{"compound": "anhydrite-type NaClO4", "method": "r²SCAN", "bulk modulus [GPa]": 26}
{"compound": "WTc4N3", "space_group": "P-6m2, hexagonal", "method": "r²SCAN", "bulk modulus [GPa]": 362}
{"compound": "Li2HfCl4F2", "space_group": "I4/mmm, tetragonal", "method": "r2SCAN+rVV10", "bulk modulus [GPa]": 24}
{"compound": "Si4BiAs3", "space_group": "P-3m1", "method": "r2SCAN+rVV10", "bulk modulus [GPa]": 35}
{"compound": "Pb2MnTiO6", "space_group": "I4mm, tetragonal", "method": "r²SCAN", "bulk modulus [GPa]": 102}
{"compound": "La4Pt2Cd2As5", "space_group": "R-3m, rhombohedral", "method": "r²SCAN", "bulk modulus [GPa]": 83}
{"compound": "Ti4Be3Si3", "space_group": "Amm2, orthorhombic", "method": "r²SCAN", "bulk modulus [GPa]": 142}
{"compound": "YZrBi", "space_group": "I4/mmm, tetragonal", "method": "r²SCAN", "bulk modulus [GPa]": 74}
{"compound": "SrBe3O4", "space_group": "P-62c, hexagonal", "system": "no spin", "method": "GGA-PBE", "bulk modulus [GPa]": 136}
{"compound": "LiCdAlF6", "space_group": "P312, trigonal", "method": "r2SCAN+rVV10", "bulk modulus [GPa]": 33}
{"compound": "GdPd3", "space_group": "Pm-3m, cubic", "method": "GGA-PBE", "bulk modulus [GPa]": 122}
{"compound": "Sc3SiC", "space_group": "Pm-3m, cubic", "method": "r²SCAN", "bulk modulus [GPa]": 114}
{"compound": "Ti2Cd5Al2B2", "space_group": "P-6m2, hexagonal", "method": "r²SCAN", "bulk modulus [GPa]": 76}
{"compound": "Y2CH2", "space_group": "P-3m1, trigonal", "method": "GGA-PBE", "bulk modulus [GPa]": 95}
{"compound": "LiNiSi2", "space_group": "Cmcm, orthorhombic", "method": "r²SCAN", "bulk modulus [GPa]": 118}
{"compound": "OsSbAs", "space_group": "Pmn2_1, orthorhombic", "method": "r²SCAN", "bulk modulus [GPa]": 157}
{"compound": "alpha-LaB3O6", "method": "r²SCAN", "bulk modulus [GPa]": 128}
{"compound": "LaPtAs", "space_group": "P6_3/mmc, hexagonal", "method": "r²SCAN", "bulk modulus [GPa]": 110}
{"compound": "Ru2Os3IrZn2", "space_group": "P-6m2, hexagonal", "system": "no spin", "method": "GGA-PBE", "bulk modulus [GPa]": 268}
{"compound": "GdMgAu", "space_group": "P-62m", "method": "GGA-PBE", "bulk modulus [GPa]": 65}
{"compound": "MgVB4", "space_group": "Pmmm, orthorhombic", "system": "no spin", "method": "r²SCAN", "bulk modulus [GPa]": 218}
{"compound": "GdTiSi", "space_group": "P4/nmm, tetragonal", "method": "GGA-PBE", "bulk modulus [GPa]": 83}
{"compound": "V3BeN", "space_group": "Cmcm, orthorhombic", "method": "r²SCAN", "bulk modulus [GPa]": 230}
{"compound": "LuIr2", "space_group": "Fd-3m", "method": "GGA-PBE", "bulk modulus [GPa]": 208}